Simulation summary

Calculations on wurtzite-structure AlN containing 8.33 at.% indium and 8.33 at.% gadolinium relative to total cations (stress-free, Al40In4Gd4N48 SQS supercell, one configuration) with GGA-PBEsol (remark: not checked against measurements) yield a lattice constant a of 3.206 Å and a lattice constant c of 5.111 Å.
With r2SCAN+rVV10, we obtain for a BaTiO3-based perovskite alloy with 2 Na on the Ba sublattice and 2 Ta on the Ti sublattice per 8 formula units (unstressed Cm phase, single quasi-random configuration, pseudocubic frame with a ≤ b ≤ c) (remark: not checked against measurements) a lattice constant a of 3.980 Å, a lattice constant b of 3.980 Å, a lattice constant c of 4.018 Å, a volume per formula unit of 63.65 Å³, a mean bond angle at the anions that join octahedra of 173.4 degrees and a largest deviation of a cell angle from 90° of 0.2 degrees.
With r2SCAN+rVV10, we obtain for Ti_Mg + V_Mg co-doped rocksalt MgO (2 and 2 per 16 f.u.) (most favorable arrangement found, cell and ions relaxed, space group C2/m, referred to pseudo-cubic axes a ≤ b ≤ c) (remark: not checked against measurements) a lattice constant a of 4.177 Å, a lattice constant b of 4.178 Å, a lattice constant c of 4.234 Å, a volume per formula unit of 18.47 Å³ and a largest deviation of a cell angle from 90° of 0.8 degrees.
With r2SCAN+rVV10, we obtain for ZnO in the flat-layer P6_3/mmc-type hexagonal structure (planarity imposed), cation sites 4.17% occupied by Ge and 4.17% vacant for charge neutrality (stress-free, Zn44Ge2O48 SQS supercell, one configuration) (remark: not checked against measurements) a lattice constant a of 3.407 Å and a lattice constant c of 4.434 Å.
With HSE, we obtain for Sc-substituted wurtzite ZnO (cation-site fraction 12.5%) with compensating cation vacancies (cation-site fraction 6.25%) (stress-free, Zn39Sc6O48 SQS supercell, one configuration) a lattice constant a of 3.298 Å and a lattice constant c of 5.139 Å.
Calculations on layered hexagonal (held flat) GaN with Sr on 8.33% of the cation sites and Ge on 8.33% of the cation sites (stress-free, one quasi-random Ga40Sr4Ge4N48 cell) with r²SCAN (remark: not checked against measurements) yield a lattice constant a of 3.395 Å and a lattice constant c of 4.713 Å.
With r2SCAN+rVV10, we obtain for the 8-formula-unit perovskite BaTiO3 cell containing 1 Mg and 1 W in place of Ti atoms (most favorable arrangement found, cell and ions relaxed, space group Cm (No. 8), referred to pseudo-cubic axes a ≤ b ≤ c) (remark: not checked against measurements) a lattice constant a of 4.008 Å, a lattice constant b of 4.008 Å, a lattice constant c of 4.039 Å, a volume per formula unit of 64.88 Å³, a mean bond angle at the anions that join octahedra of 174.2 degrees and a largest deviation of a cell angle from 90° of 0.1 degrees.
Calculations on WC (#187) (WC structure, under 4 GPa hydrostatic compression) with RPBE yield a lattice constant a of 2.922 Å and a lattice constant c of 2.849 Å. When WC (P-6m2) at ambient pressure is measured, a = 2.903, c = 2.837 Å.
Calculations on layered hexagonal phase of Al0.67Sc0.33N containing zinc at 8.33% and titanium at 8.33% of the cation sites, constrained to stay flat (stress-free, Al24Sc16Ti4Zn4N48 SQS supercell, one configuration) with GGA-PBEsol (remark: not checked against measurements) yield a lattice constant a of 3.456 Å and a lattice constant c of 4.315 Å.
Calculations on cubic zinc-blende GaN with 8.33% of the cations substituted by Be and 8.33% by Ti (stress-free, Ga40Be4Ti4N48 SQS supercell, one configuration) with r²SCAN (remark: not checked against measurements) yield a lattice constant a of 4.467 Å.
Calculations on cubic zinc-blende Al0.75Sc0.25N with 4.17% of the cations substituted by Ca and 4.17% by Hf (stress-free, Al32Sc12Hf2Ca2N48 SQS supercell, one configuration) with GGA-PBEsol (remark: not checked against measurements) yield a lattice constant a of 4.550 Å.
Calculations on TiO2:S (rutile, 1 S_O in 16 f.u.) (stress-free, space group Fmm2, the ideal rutile cell's axes a ≤ b) with GGA-PBEsol (remark: not checked against measurements; the rutile cell can't hold a distortion that may lower it) yield a lattice constant a of 4.649 Å, a lattice constant b of 4.649 Å, a lattice constant c of 2.952 Å, a volume per formula unit of 31.90 Å³ and a largest deviation of a cell angle from 90° of 1.9 degrees.
With r²SCAN, we obtain for B1-phase Al0.75Sc0.25N with Zn occupying 4.17% and Hf occupying 4.17% of cation sites (stress-free, Al32Sc12Hf2Zn2N48 SQS supercell, one configuration) (remark: not checked against measurements) a lattice constant a of 4.214 Å.
Calculations on layered hexagonal (held flat) ZnO with Co on 16.7% of the cation sites (stress-free, one quasi-random Zn40Co8O48 cell) with GGA-PBEsol (remark: not checked against measurements) yield a lattice constant a of 3.410 Å and a lattice constant c of 4.457 Å.
Calculations on cubic zinc-blende AlN with 4.17% of the cations substituted by Sr and 4.17% by Ge (stress-free, Al44Sr2Ge2N48 SQS supercell, one configuration) with r2SCAN+rVV10 (remark: not checked against measurements) yield a lattice constant a of 4.415 Å.
With r2SCAN+rVV10, we obtain for sphalerite-structure ZnS:Mg (41.7 at.% of cations) (stress-free, Zn28Mg20S48 SQS supercell, one configuration) (remark: not checked against measurements) a lattice constant a of 5.485 Å.